formula	case	theory	remark	result
amorphous In-Ga oxide (In:Ga = 2:1)	O atom (bonded to 2 In and 1 Ga; 3.10 Å from the defect) at an O vacancy (charge +2; the missing O was bonded to 4 In; nearest metals In at 2.3 Å, In at 2.4 Å, In at 2.5 Å, In at 2.8 Å and In at 3.0 Å)	DFT (r2SCAN)	such values missed their lab check; a learned potential made the glass	electric quadrupole coupling constant C_Q of the O-17 nucleus 5.70 MHz; electric field gradient asymmetry parameter 0.32
amorphous Ga-Zn oxide (Ga:Zn = 1:5)	O atom (bonded to 4 Zn; 3.37 Å from the defect) at an O vacancy (charge +2; the missing O was bonded to 4 Zn; nearest metals Zn at 2.1 Å, Zn at 2.4 Å, Zn at 2.5 Å, Zn at 2.5 Å and Zn at 3.0 Å)	LAK on r2SCAN geometries	such values missed their lab check; a learned potential made the glass	electric quadrupole coupling constant C_Q of the O-17 nucleus 1.46 MHz
amorphous InGaO_x (In/Ga = 1/1)	O atom (bonded to 2 In and 1 Ga; to 2 In and 2 Ga without the defect; 1.69 Å from the defect) at an O vacancy (charge +2; the missing O was bonded to 2 In and 1 Ga; nearest metals In at 1.9 Å, In at 2.3 Å, Ga at 2.6 Å, Ga at 3.1 Å and In at 3.2 Å)	DFT (r2SCAN)	such values missed their lab check; a learned potential made the glass	electric quadrupole coupling constant C_Q of the O-17 nucleus -1.63 MHz; electric field gradient asymmetry parameter 0.53
amorphous Ga-Zn oxide (Ga:Zn = 5:1)	O atom (bonded to 2 Ga and 2 Zn; 3.02 Å from the defect) at an O vacancy (charge 0; the missing O was bonded to 2 Ga and 1 Zn; nearest metals Ga at 1.3 Å, Zn at 1.8 Å, Ga at 2.4 Å, Ga at 2.9 Å and Zn at 3.5 Å)	LAK on r2SCAN geometries	such values missed their lab check; a learned potential made the glass	electric quadrupole coupling constant C_Q of the O-17 nucleus 2.49 MHz
amorphous In-Ga oxide (In:Ga = 1:5)	O atom (bonded to 1 In and 2 Ga at 1.85 to 2.07 Å), defect-free, quenched sample 7	LAK on r2SCAN geometries	such values missed their lab check; a learned potential made the glass	electric quadrupole coupling constant C_Q of the O-17 nucleus 5.93 MHz
amorphous Ga-Zn oxide (Ga:Zn = 2:1)	O atom (bonded to 3 Ga; to 4 Ga without the defect; 3.94 Å from the defect) at an O vacancy (charge +2; the missing O was bonded to 2 Ga and 1 Zn; nearest metals Ga at 1.9 Å, Ga at 2.2 Å, Zn at 2.5 Å, Ga at 3.4 Å and Ga at 3.5 Å)	DFT (r2SCAN)	such values missed their lab check; a learned potential made the glass	electric quadrupole coupling constant C_Q of the O-17 nucleus 4.08 MHz; electric field gradient asymmetry parameter 0.48
amorphous InZnO_x (In/Zn = 1/2)	O atom (bonded to 1 In and 3 Zn; 2.73 Å from the defect) at an O vacancy holding two H (charge +2; as one H on metal and a hydroxyl; the missing O was bonded to 1 In and 3 Zn; nearest metals Zn at 1.7 Å, In at 1.9 Å, Zn at 2.2 Å, Zn at 2.7 Å and In at 3.3 Å)	LAK on r2SCAN geometries	such values missed their lab check; a learned potential made the glass	electric quadrupole coupling constant C_Q of the O-17 nucleus -3.46 MHz
amorphous 1:4:1 indium-gallium-zinc oxide	O atom (bonded to 2 In and 1 Ga; 3.52 Å from the defect) at interstitial H (charge -1; as a hydroxyl; nearest metals Ga at 2.5 Å, Ga at 2.6 Å, In at 2.8 Å, Ga at 2.8 Å and Ga at 3.6 Å)	HSE06 on r2SCAN geometries	such values missed their lab check; a learned potential made the glass; metals trap two of the electrons, and in HSE06 such forms are almost never as stable as charge +1	electric quadrupole coupling constant C_Q of the O-17 nucleus 5.13 MHz
amorphous 5:1:6 indium-gallium-zinc oxide	O atom (neighbours Zn at 1.85 Å (which has 3 O), Ga at 1.85 Å (4 O), Zn at 2.00 Å (4 O), Zn at 2.40 Å (4 O); 3.93 Å from the defect) at an O vacancy (charge +2; the missing O was bonded to 1 In and 3 Zn; nearest metals Zn at 2.2 Å, In at 2.3 Å, Zn at 2.3 Å, Zn at 2.9 Å and Zn at 3.7 Å)	LAK on r2SCAN geometries	such values missed their lab check; a learned potential made the glass; includes a lasting rearrangement of the glass	electric quadrupole coupling constant C_Q of the O-17 nucleus -3.11 MHz; electric field gradient asymmetry parameter 0.45
amorphous 3:2:1 indium-gallium-zinc oxide	O atom (bonded to 3 In; 3.93 Å from the defect) at an O vacancy with one H 2.0 Å away (charge -1; as H on metal; the missing O was bonded to 3 In and 1 Ga; the metals nearest to the vacant site are Ga at 1.8 Å, In at 1.8 Å, In at 2.2 Å, In at 2.4 Å and Ga at 3.8 Å)	LAK on r2SCAN geometries	such values missed their lab check; a learned potential made the glass; it may ionize in a larger cell; metals trap two of the electrons, and in HSE06 such forms are almost never as stable as charge +1	electric quadrupole coupling constant C_Q of the O-17 nucleus 4.75 MHz
amorphous InGaO_x (In/Ga = 3/1)	O atom (bonded to 3 In and 1 Ga; 3.49 Å from the defect) at an O vacancy (charge 0; the missing O was bonded to 4 In; nearest metals In at 1.5 Å, In at 2.2 Å, In at 2.2 Å, In at 2.5 Å and In at 3.7 Å)	HSE06 on r2SCAN geometries	such values missed their lab check; a learned potential made the glass; the sign means little, as η is near 1	electric quadrupole coupling constant C_Q of the O-17 nucleus 1.76 MHz
amorphous 3:1:1 indium-gallium-zinc oxide	O atom (bonded to 4 In; 3.72 Å from the defect) at an O vacancy holding one H (charge -1; as H on metal; the missing O was bonded to 2 In, 1 Ga and 1 Zn; nearest metals Zn at 2.0 Å, Ga at 2.1 Å, In at 2.3 Å, In at 2.5 Å and In at 3.2 Å)	HSE06 on r2SCAN geometries	such values missed their lab check; a learned potential made the glass; it may ionize in a larger cell; metals trap two of the electrons, and in HSE06 such forms are almost never as stable as charge +1	electric quadrupole coupling constant C_Q of the O-17 nucleus 4.23 MHz